Computed values

* indium zinc oxide (amorphous, 5 In per 1 Zn), In atom (bonded to 6 O; 2.95 Å from the defect) at interstitial H (charge +1; as a hydroxyl; nearest metals In at 2.5 Å, In at 2.6 Å, In at 2.7 Å, In at 2.8 Å and Zn at 2.9 Å): LAK on r2SCAN geometries (remark: such values missed their lab check, which had only other elements; a learned potential made the glass) ¹¹⁵In C_Q 95 MHz
* indium gallium oxide (amorphous, 2 In per 1 Ga), In atom (bonded to 7 O; to 6 O without the defect; 3.25 Å from the defect) at interstitial H (charge -1; as a hydroxyl; nearest metals Ga at 2.6 Å, In at 2.7 Å, In at 2.7 Å, In at 2.8 Å and Ga at 3.0 Å): HSE06 on r2SCAN geometries (remark: such values missed their lab check, which had only other elements; a learned potential made the glass; it may ionize in a larger cell; metals trap two of the electrons, and in HSE06 such forms are almost never as stable as charge +1) ¹¹⁵In C_Q -230 MHz